[DFT-PBEsol] SiO2(101) (α-cristobalite) terminated by 2.4 OH and 2.4 trimethylsilyloxy groups per nm², band of the C-H stretch of CH3 bonded to Si (one mode per cell) at the reacting site after the step O-H* + HfCl4 → O-HfCl3* + HCl, supercell cross-section 1.6 nm² (remark: not checked against measurements; one of several forms of this termination; the product may have lower forms): infrared intensity (per cell, field normal to the surface) = 0.7 km/mol